Formula, Case, Method, Remark, (2+/0) charge transition level below the CBM [eV], (2+/0) charge transition level above the VBM [eV]
+2 charge state of the peroxide created when holes self-trap in amorphous 5:1:6 In-Ga-Zn oxide, "on atoms within a few Å of an O site at the top of the valence band, originally bonded to Ga at 1.90 Å, Zn at 1.95 Å, Zn at 2.07 Å, In at 2.33 Å", HISS, "a learned potential made the glass; not checked against measurements, and a related check on crystals missed; one site in one model", 1.73, 1.30